Formula, System, Method, Remark, Vertical detachment energy (VDE) of the anion [eV]
gaseous Mo(CNMe), name: (methyl isocyanide)molybdenum, CCSD(T)//ωB97X-D3(BJ), not checked against measurements, 0.97
gaseous GaMe3(AsH3), name: (arsine)trimethylgallium, ωB97M-V//ωB97X-D3(BJ), not checked against measurements; the ion is at best metastable, 1.45